Computed values

Formula & Symmetry & Case & Theory & Remark & Result \\
\hline
BiMnNa & P4/nmm & +1.5% biaxial strain in the (110) plane & GGA-PBE & doubtful: the result may have an error that comes from the set-up or the analysis & electron band mass 1.31 mₑ \\
In4PAs3 & Amm2 & - & PET-MAD-S 1.6 (machine-learned potential) & - & bulk modulus K 58 GPa \\
CuAgN & P6_3/mmc & started as P63/mmc & GGA-PBEsol & - & calculated E_gap 0.00 eV \\
TaAsBr & - & sheet & r2SCAN meta-GGA & - & calculated E_gap 0.00 eV \\